According to HSE06@PBE, CaCdBr4 (calcium cadmium bromide) in P2/m (+3% strain along the [001] axis, no transverse cell relaxation) has a calculated band gap of 4.06 eV.
At the r²SCAN level, ordered Ga0.5Al0.5P in Cm (ordered, space group Cm, 44% unlike pairs) shows a formation energy of -0.62 eV/atom.
According to PBE+D3(BJ), Pb2Zn3P2O2 in I4/mmm has a lattice constant a of 4.052 Å, a lattice constant c of 18.02 Å, a density of 7.905 g/cm³, a mean distance to the nearest neighbour of 2.361 Å, a shortest distance from Pb to its first shell of neighbours of 2.613 Å and a longest distance from Pb to its first shell of neighbours of 2.613 Å.
According to PBEsol, BaSrTi2O6 (barium strontium titanium oxide) in P4/mmm ((100) biaxial strain, ε_∥ = +1.5%, ε_⊥ = 0) has an electron effective mass of 0.58 m_e.